Simulation summary

When NH2 adsorbed on Si(100)-(2×1), with one NH2 and one H on each dimer, and every NH2 on the same side of the row (adsorbed as the whole molecule, 0.85 per square nanometre) is calculated with r²SCAN+rVV10 (remark: at best metastable, as a reacted form is lower in r2SCAN+rVV10; a bond of the surface opens), the shortest N-Si bond length between adsorbate and surface is 1.73 Å and the largest-magnitude change in N-H bond length on adsorption (signed) is -0.016 Å.
When an O atom (bonded to 2 Si at 1.65 to 1.68 Å with an angle of 131°; 3.2 Å from the defect's centre; 1.4 Å into the amorphous SiO2 from the Si/SiO2 interface at the channel's upper face) at a Si dangling bond (backed by three Si) (charge 0; spin moment 1 μB; 0.7 Å into the Si from the Si/SiO2 interface at the channel's upper face) in a stack of HfO2/SiO2/Si(001) stack with La doping in the dielectric is calculated with HSE06 ΔSCF (remark: atoms' shifts narrowly missed their lab check; one small model of the interface; the mean of any spin-split line), the EB(O 1s, with defect) − EB(O 1s, same atom without defect) is -0.04 eV.
We ran r²SCAN+rVV10 on one CO molecule in amorphous SiO2 network (one cell, at the bottleneck, ring composition Si8O8, d(center–nearest atom, pristine glass) = 2.08 Å, contact d_min(O···O) = 2.57 Å) (remark: not checked against measurements; a learned potential made the glass) and found that its activation energy of permeability (peak of the lowest-barrier path across the glass, gas-phase reference) is 0.83 eV, its bottleneck energy of the easiest diffusion path through the glass, relative to the most stable site is 1.20 eV and its zero-point energy correction to the permeation barrier is 0.05 eV.
We ran CCSD(T)//ωB97X-D3(BJ) on dissociative ionization of gaseous Al(NH2)2 to Al(NH2)⁺ + NH2 + 2e⁻ by electron impact (remark: not checked against measurements) and found that its thermodynamic energy threshold E_thr at 0 K is 11.10 eV.